Si(100)-(2×1):H with one H on each dimer atom, etch step (*O)(*Si)(*SiH)SiF + HF(g) + H2O(g) → (*O)(*Si)SiF2 + *SiH2 + H2O(g) (HF breaking the Si-Si dimer bond, with H2O as the proton's relay; O inserted in one of its back bonds), 1.18 nm² cell; r2SCAN+rVV10 (remark: this method missed its lab check on barriers); activation energy from the adsorbed state: 1.05 eV; apparent activation barrier relative to the separated reactants: 0.10 eV; barrier for the reverse step, starting from the adsorbed products: 2.28 eV
amorphous SiO2 with 4.1 OH per nm², reaction C5H13O2Si* + H2O → C5H14O3Si + H* at a full inhibitor layer of trimethoxy(propyl)silane (bound by Si(nPr)(OMe)3 + H* → SiC5H13O2* + CH4O; 2.8 per nm²), 1.45 nm² cell; ωB97M-V//r2SCAN+rVV10 (remark: r2SCAN+rVV10 missed its lab check on layers' densities and losses; one patch of a glass that a learned potential made; the slab has a lower form); activation barrier from the adsorbed state: 1.46 eV; ΔETS (vs. separated reactants): 1.05 eV; reaction energy from the separated reactants to the adsorbed products: 0.23 eV; reaction energy from the separated reactants to the separated products: 1.17 eV; energy required to desorb the gaseous product: 0.94 eV
H-covered Si(110) surface, apart from the reacting sites, reaction Si2H5* → SiH* + SiH4(g) (elimination from an adsorbed fragment; the group's SiH3 leaves with one of its own H atoms) at two bonded surface atoms (Ge-Si2H5 and Ge-H), 1.25 nm² cell; HSE06-D3(BJ)//r2SCAN+rVV10 (remark: not checked against measurements; no saddle was found); reaction barrier: 2.12 eV
a-Si3N4 with 4.3 NH2/nm² and 4.3 NH/nm², reaction pyrrole → NC4H4* + H* (by N-H scission, opening one of the surface's Si-N bonds), 1.16 nm² cell; r2SCAN+rVV10 (remark: this method missed its lab check on barriers; a lower path may exist; its edge-sharing tetrahedra may be unusually reactive; one patch of a glass that a learned potential made; the slab has a lower form); activation barrier from the adsorbed state: 1.53 eV; ΔETS (vs. separated reactants): 0.73 eV